Calculated properties

Compound, Space group, System, Method, Remark, E_f [eV atom⁻¹], lab value
Y₄SnAsS₂, "P2/m, No. 10", -, DFT (PBEsol), -, -1.6, -
BaLuTe₂F, "P4/mmm, No. 123", -, DFT (PBEsol), -, -2.2, -
Sc6Bi2P, P-62m, -, DFT (PBEsol), -, -0.8, -
LuPd₅Al₄, "P4/mmm, No. 123", -, DFT (PBEsol), -, -0.9, -
Pb₅SSe₂Te₂, "R3̄m, No. 166", R-3m order with 14% unlike pairs, DFT (PBEsol), -, -0.5, -
WSeS, Imm2, -, BEEF-vdW, doubtful: it includes the strain energy of another functional's geometry, -0.6, -
Co₆Ga₅Al, "Cmmm, No. 65", -, DFT (PBEsol), -, -0.4, -
TaV2Si6, C222, -, DFT (r2SCAN), -, -0.4, -
Al8Pb, I4/mmm, -, SCAN+rVV10, -, 0.1, -
Gd2Pd3Pb2, Pbam, -, PBE+U, -, -0.5, -
Li₄Zn₃, "I4/mmm, No. 139", -, DFT (PBEsol), -, -0.1, -
In₄BiAs₂Sb, "C2, No. 5", -, DFT (PBEsol), -, -0.1, -
Pb₄GeS₄Se, "R3m, No. 160", -, DFT (LDA), doubtful: it includes the strain energy of another functional's geometry, -0.6, -
ScPtCuGa, "F4̄3m, No. 216", -, OFR2, doubtful: it includes the strain energy of another functional's geometry, -0.7, -
AuInO₂, "R3̄m, No. 166", -, DFT (r2SCAN), doubtful: it includes the strain energy of another functional's geometry, -1.2, -
PbHg₂SeTe₂, "Cm, No. 8", -, OFR2, doubtful: it includes the strain energy of another functional's geometry, -0.2, -
CrNiCo4Al2, R-3m, -, hybrid DFT (HSE06), doubtful: it includes the strain energy of another functional's geometry, -0.1, -
Cu₇In, "Fm3̄m, No. 225", -, hybrid DFT (HSE06), -, 0.0, -
LaNi₄Si, "Cmmm, No. 65", -, DFT (r2SCAN), doubtful: it includes the strain energy of another functional's geometry, -0.5, -
Mo₆SnPb, "P4/mmm, No. 123", -, DFT (LDA), doubtful: it includes the strain energy of another functional's geometry, 0.4, -
BiSbOS₂, "P4/nmm, No. 129", -, MACE-MPA-0+D3(BJ) (machine-learned potential), -, -0.8, -
CeFeSi₂, "Cmcm, No. 63", -, hybrid DFT (HSE06), -, -0.3, -
W₂Ru₇Pt, "P3m1, No. 156", -, SevenNet-0 (machine-learned potential), -, 0.1, -
tin(II) selenide, "I4/mmm, No. 139", -, DFT (LDA), -, -0.4, SnSe (Pnma): formation enthalpy = -88.7 kJ/mol (298.15 K)
CoAu₄Cu₃, "Pmmm, No. 47", -, PET-OMat-S (machine-learned potential), -, 0.0, -
GaAlSTeSe, "P1, No. 1", P1 order with 43% unlike pairs, r²SCAN+D3(BJ), doubtful: it includes the strain energy of another functional's geometry, -0.8, -
LaNiO6Cl, P312, -, hybrid DFT (HSE06), not the ground state, -0.9, -
MgHf₃N, "Pm3̄m, No. 221", -, TPSS, -, -0.7, -
Ni₃Al₅, "C2/m, No. 12", -, DFT (r2SCAN), -, -0.4, -
MgZn₄Se₅, "I4/mmm, No. 139", -, hybrid DFT (HSE06), doubtful: it includes the strain energy of another functional's geometry, -0.7, -
HgMg₄S₃Se₂, "Imm2, No. 44", -, DFT (PBEsol), -, -1.1, -
tungsten trisulphide, "Pm3̄m, No. 221", -, PET-OMat-S (machine-learned potential), -, 0.0, -